HSE06 predicts that an ultrathin sheet of InSiTe3 has an ionization potential (IP) of 5.70 eV.